First-principles data

Cs2TeI6 [Fm-3m] by HSE06 with spin-orbit coupling → direct–fundamental bandgap difference ΔEg in HSE06 with SOC 0.23 eV
YFe3Ni2 [P6/mmm] by DFT (PBE) → density ρ 7.24 g/cm3, decomposition energy (negative if stable) 71 meV per atom, E_coh 4.89 eV atom⁻¹, electronic density of states at the Fermi level N(EF) 0.89 per eV per atom
cristobalite-like BPO4, gap: G0W0 by the Bethe-Salpeter equation (on r²SCAN's bands) → lowest singlet exciton binding energy from the Bethe–Salpeter equation 1.386 eV, energy of the first bright exciton relative to the lowest singlet exciton 676 meV, energy of the first non-dark singlet exciton relative to the lowest singlet 568 meV, exciton singlet–triplet splitting 457.4 meV
V2O3(OH) [P21/m] by r²SCAN+U → calculated bandgap 0.6 eV
CsCaBr2Cl [I4/mmm] by r²SCAN+rVV10 → V/N 34 Å3/atom
TlBaLaCuO5 [P4mm] by r²SCAN linear response → spin-wave velocity (linear response) 166.4 km s⁻¹
LuYCl3 [C2/m] by HSEsol → V/N 25 Å3/atom
β-NaFeO2, transition: Néel by PBE force theorem → Curie–Weiss temperature from the magnetic force theorem -1968 K, force-theorem magnon bandwidth 330 meV, magnon velocity from the magnetic force theorem 99.3 km s⁻¹
X1-Pr2SiO5 by DFT (r2SCAN) → formation energy per atom -3.5 eV atom⁻¹
Ag2CdSiSe4 [I-42m] by hybrid DFT (HSE06) → calculated bandgap 1.4 eV
Mg3(BO3)2 [Pnnm] by PBE0 → calculated smallest valence-to-conduction band separation at the same k-point 8.36 eV, density ρ 3.10 g/cm3, decomposition energy (negative if stable) -12 meV per atom; vs measured: density 3.11 g/cm³ (kotoite)
Re3Se3SBr [P-1] by r²SCAN+rVV10 → V/N 22 Å3/atom